Compound & Space group & Functional & Result \\
\hline
Br$_{6}$CaIn$_{2}$Sr & R3 & r2SCAN+SOC & band gap E$_g$ including spin-orbit coupling (r2SCAN) 3.72 eV \\
C$_{10}$H$_6$Cu$_3$N$_{16}$O$_4$ & No. 14 & HSE & calculated band gap 2.9 eV \\